Computed values

When NaAg3Al2B2S8 (space group C2, monoclinic) is calculated with DFT-PBEsol, the mean bond length at the Ag site for 4-fold coordination is 2.545 Å and the mean bond length at the Na site for 4-fold coordination is 2.564 Å.

When a (100)-oriented surface of Hf2Al (space group I4/mcm, tetragonal) (13.5 Å film) is calculated with BLYP, the mean density of states in a window of roughly ±0.2 eV centred on EF is 0.977 states/eV per atom.

When a (100)-oriented surface of Y2RhSn (space group P2_1/m, monoclinic) (11.6 Å film) is calculated with optB88-vdW (remark: doubtful: it includes the strain energy of another functional's geometry), the E_surf is 1.1 J/m^2.

We ran r2SCAN+rVV10 on Ag substituting for Pt in PtPd2Ni9 (space group P4/mmm) (1 in 4) and found that its mean density of states in a window of roughly ±0.4 eV centred on EF is 1.109 states/eV per atom, its near-EF spin polarization is -73.73 %, its total spin magnetic moment of the cell is 32.2 μ_B and its maximum spin magnetic moment on a single atom is 0.874 μ_B.